PBE run on lanthanum monoantimonide, (001)-cut slab, about 13 Å thick finished: vacuum work function = 3.8 eV
LDA run on rocksalt lithium chloride, (001) face, 7.6 Å film finished: γ_surf = 0.3 J/m²